tetragonal lanthanum cobalt iridium germanide (LaCoIrGe2) (space group I-4m2, tetragonal); SevenNet-0 (machine-learned potential); stiffness matrix element C44 29.32 GPa; Poisson's ratio (Voigt–Reuss–Hill average) 0.380; polycrystalline longitudinal elastic wave velocity v_l 3.945 km/s; shear sound speed (polycrystalline) 1.738 km/s; Θ_D (elastic) 221.0 K
LaScCS (space group R3m); DFT (PBEsol); stiffness matrix element C44 65.51 GPa; Poisson's ratio (Voigt–Reuss–Hill average) 0.299; polycrystalline longitudinal elastic wave velocity v_l 5.733 km/s; shear sound speed (polycrystalline) 3.070 km/s; Θ_D (elastic) 385.9 K
tetragonal ZrRh2Cu intermetallic (space group P4/mmm, tetragonal); PET-OMat-S (machine-learned potential); stiffness matrix element C44 92.06 GPa; Poisson's ratio (Voigt–Reuss–Hill average) 0.316; polycrystalline longitudinal elastic wave velocity v_l 5.259 km/s; shear sound speed (polycrystalline) 2.727 km/s; Θ_D (elastic) 368.0 K
NaIn3As2Te2 (space group P-4m2); PET-OMat-S (machine-learned potential); stiffness matrix element C44 1.96 GPa; Poisson's ratio (Voigt–Reuss–Hill average) 0.396